Calculated properties

InGaZnO$_4$ quenched into the amorphous state at 3 K ps⁻¹, In atom (bonded to 5 O; to 6 O without the defect; 3.77 Å from the defect) at an O vacancy holding two H (charge +2; as one H on metal and a hydroxyl; the missing O was bonded to 2 In, 1 Ga and 1 Zn; nearest metals Ga at 1.9 Å, Zn at 2.1 Å, In at 2.3 Å, In at 2.5 Å and Zn at 3.3 Å)
functional: LAK on r2SCAN geometries
remark: such values missed their lab check, which had only other elements; a learned potential made the glass
¹¹⁵In NMR quadrupolar coupling parameter C_Q: 305 MHz